Calculated properties

crystal	symmetry	theory	remark	formation energy [eV/atom]
Cd2Ge2P3Sb	C2, no. 5	MS1	doubtful: it includes the strain energy of another functional's geometry	-0.04